DFT results

1. Ge9Si2C5 (space group Pm), at 12 GPa: GGA-PBEsol density of states within about 0.4 eV of the Fermi level 0.265 states/eV per atom
2. Fe3P2O10 (space group C2/m), +1% uniaxial strain along [100]: GGA-PBE density of states within about 0.4 eV of the Fermi level 0.320 states/eV per atom, spin polarisation near the Fermi level -30.91 %, largest spin moment on one atom 3.879 μB, energy relative to the unstrained cell 0.239 meV/atom, uniaxial stress, positive in tension 0.929 GPa
3. TaNbW2S4Se4 (space group P-6m2), +0.8% biaxial strain in the (0001) plane: WC density of states within about 0.4 eV of the Fermi level 0.398 states/eV per atom
4. Nb3ReS4Se4 (space group P3m1): GFN1-xTB (tight binding) (remark: doubtful: it relaxed to a cell whose proportions differ from the given one's by over 8%) density of states within about 0.4 eV of the Fermi level 0.929 states/eV per atom
5. MnFeNi2P2 (space group Pmn21), +2% uniaxial strain along [100], other dimensions held: GGA-PBE density of states within about 0.4 eV of the Fermi level 0.716 states/eV per atom, spin polarisation near the Fermi level -45.72 %, largest spin moment on one atom 2.191 μB, energy relative to the unstrained cell 3.722 meV/atom, uniaxial stress, positive in tension 5.352 GPa
6. Ni2Co5Fe7 (space group P2/m): r²SCAN density of states within about 0.4 eV of the Fermi level 0.667 states/eV per atom, spin polarisation near the Fermi level -61.18 %, largest spin moment on one atom 3.003 μB
7. VTiSi2 (space group Pmm2): GGA-PBEsol density of states within about 0.4 eV of the Fermi level 0.701 states/eV per atom
8. Ti2TaC2Si (space group P-6m2), +1.6% uniaxial strain along [11-20]: r²SCAN density of states within about 0.4 eV of the Fermi level 0.347 states/eV per atom, energy relative to the unstrained cell 2.216 meV/atom, uniaxial stress, positive in tension 3.905 GPa
9. TiRu3O8 (space group Immm): PBE+D2 density of states within about 0.4 eV of the Fermi level 0.660 states/eV per atom
10. Sc7Cl10 (space group C2/m): r²SCAN density of states within about 0.4 eV of the Fermi level 0.462 states/eV per atom
11. HgSe2 (space group Pa-3): PW91 density of states within about 0.4 eV of the Fermi level 0.269 states/eV per atom
12. Al8CuPtIr2 (space group C222): GGA-PBEsol (remark: doubtful: the average over energy may be far from the value at the Fermi level itself, and can even change the other way) density of states within about 0.4 eV of the Fermi level 0.426 states/eV per atom